Formula; Case; Functional; Remark; Result
aminated monoclinic HfO2(001), with 3.8 bridging NH2 and 3.8 bridging OH per nm², then modified (NH2 replaced by Br: 0.9 per nm²); recoil ejection of Br from the surface, kick along the outward normal to the Br atom, which has 1 Br-Hf bond to the surface and lies 0.19 Å below the highest atom, 1.06 nm² cell at 0 K; PBEsol on r²SCAN geometries; not checked against measurements; unrelaxed removal energy of neutral Br (all atoms fixed) 5.10 eV
Si(110), with one H on each top Si atom, then modified (added HCl: 4.8 per nm²); recoil ejection of H from the surface, kick along the outward normal to the H atom, which has 1 H-Si bond to the surface and lies 0.81 Å below the highest atom, 1.25 nm² cell at 0 K; PBEsol on r²SCAN geometries; the same calculation in r2SCAN missed its lab check on differences between elements' cohesive energies; unrelaxed removal energy of neutral H (all atoms fixed) 3.80 eV